Computed values

When neutral Ir on the Rh site (site 1 of 2) in tetragonal IrRh2Zn [I-4m2] (supercell size: 32 atoms) is calculated with DFT-r2SCAN, the mean outward shift of the defect site's first shell of neighbours is 0.001 Å and the largest shift of a host atom is 0.015 Å.
We ran DFT-PBEsol on a neutral missing O atom in tetragonal americium(III) oxychloride [P4/nmm] (supercell size: 24 atoms) and found that its mean outward shift of the defect site's first shell of neighbours is 0.132 Å and its largest shift of a host atom is 0.158 Å.
When neutral Se on the As site in rhombohedral Sc8As3Te3Se [R-3m] (supercell size: 30 atoms) is calculated with DFT-r2SCAN, the mean outward shift of the defect site's first shell of neighbours is 0.038 Å and the largest shift of a host atom is 0.049 Å.
We ran DFT-r2SCAN on a neutral Cu vacancy (site 2 of 2) in Cu3SbSe4 [Pmn21] (32-atom cell) and found that its mean outward shift of the defect site's first shell of neighbours is -0.067 Å and its largest shift of a host atom is 0.118 Å.
When a neutral missing N atom (site 4 of 5) in orthorhombic InGaN2 [Amm2] (supercell size: 32 atoms) is calculated with DFT-r2SCAN, the mean outward shift of the defect site's first shell of neighbours is 0.003 Å and the largest shift of a host atom is 0.286 Å.
We ran DFT-r2SCAN on a neutral missing Sc atom (site 1 of 3) in orthorhombic Sc3As2 [Pnma] (supercell size: 40 atoms) and found that its mean outward shift of the defect site's first shell of neighbours is 0.057 Å and its largest shift of a host atom is 0.124 Å.
When a neutral missing Cs atom in monoclinic CsH6AsC2Se2 [C2/c] (supercell size: 48 atoms) is calculated with DFT-r2SCAN, the mean outward shift of the defect site's first shell of neighbours is -0.018 Å and the largest shift of a host atom is 0.212 Å.
We ran DFT-r2SCAN on a neutral Se vacancy (next to 1 Al and 1 Ga) in In4Ga3AlSe8 [P-42m] (32-atom cell) and found that its mean outward shift of the defect site's first shell of neighbours is -0.234 Å and its largest shift of a host atom is 0.447 Å.
We ran DFT-r2SCAN on a neutral missing Zn atom (site 4 of 4) in trigonal SrCa3Zn8 [P3m1] (supercell size: 36 atoms) and found that its mean outward shift of the defect site's first shell of neighbours is 0.009 Å and its largest shift of a host atom is 0.195 Å.
When a neutral missing Ba atom (site 2 of 2) in trigonal Ba3Ti2MnO9 [P-3m1] (supercell size: 30 atoms) is calculated with DFT-r2SCAN, the mean outward shift of the defect site's first shell of neighbours is 0.007 Å and the largest shift of a host atom is 0.282 Å.
We ran DFT-PBEsol on a neutral missing Se atom (next to 3 Cd and 1 Hg) in monoclinic CdHgSSe [Cm] (supercell size: 32 atoms) and found that its mean outward shift of the defect site's first shell of neighbours is -0.270 Å and its largest shift of a host atom is 1.212 Å.
We ran DFT-PBEsol on a neutral missing F atom (site 2 of 4) in monoclinic BaFe2F8 [C2] (supercell size: 33 atoms) and found that its mean outward shift of the defect site's first shell of neighbours is 0.249 Å and its largest shift of a host atom is 0.456 Å.